Simulation summary

| compound | system | functional | remark | result |
|---|---|---|---|---|
| N on O's site near the interface of amorphous Al2O3 on amorphous InGa3Zn2O8 | 2.5 Å into the amorphous InGa3Zn2O8 from interface 1, at a site bonded to 2 Ga + 2 Zn | TASK | one site in one model; a metastable level in HSE06; includes a wider rearrangement of the stack; not converged with the cell's size; an unsure charge correction; the same calculation in HSE06 missed its lab check | thermodynamic charge-state transition energy (+3/+2) measured from the valence band top of amorphous InGa3Zn2O8 1.44 eV; thermodynamic charge-state transition energy (+2/+1) measured from the valence band top of amorphous InGa3Zn2O8 1.59 eV |
| an O vacancy with added S near the interface of amorphous HfO2 on amorphous InGa3Zn2O8 | 0.7 Å into the amorphous InGa3Zn2O8 from interface 1 | HISS | one site in one model; the glass itself may hold the carrier; includes a wider rearrangement of the stack; an unsure charge correction; the same calculation in HSE06 missed its lab check | thermodynamic charge-state transition energy (+6/0) measured from the valence band top of amorphous InGa3Zn2O8 3.05 eV |